First-principles data

r2SCAN+rVV10 gives Sc2SiSe5 in P63/mmc a V/N of 24.8 A^3/atom. r2SCAN+rVV10 predicts that In2TiOBr4 in P4mm has a V/N of 28.0 A^3/atom. r2SCAN meta-GGA gives SrCrTiO6 in P-1 a V/N of 12.7 A^3/atom. r2SCAN meta-GGA predicts that Hf6CrMn3Ga2N2 in Imma has a V/N of 15.4 A^3/atom.